Within DFT-HSE06, AgPd4Pt4 [I4/mmm, No. 139] is found to have a calculated band-gap energy of 0.0 eV.
Within BLYP, AuBaSi [P6_3/mmc, No. 194] is found to have an atomic volume of 30 Å3/atom.
Within DFT-r2SCAN, Ag4InLa2Zn3 [Amm2, No. 38] is found to have an atomic volume of 22 Å3/atom.
AlSb6Sc5 [R3, No. 146] was studied in MACE-MPA-0 (machine-learned potential), where its enthalpy of formation equals -0.6 eV atom⁻¹.